DFT results

1. Cd4MgZn3O8 (P1): DFT (PBEsol) energy of mixing from CdZnO2 and CdMgO2 in the Cm structure -0.794 meV/atom